hexagonal BN, C_{B}-C_{B}, at the measured lattice, charge +1, spin 1/2, about C2v symmetry by DFT-HSE06 -> spin population summed over all B atoms 0.18 electrons, spin population summed over all C atoms 0.65 electrons, spin population summed over all N atoms 0.17 electrons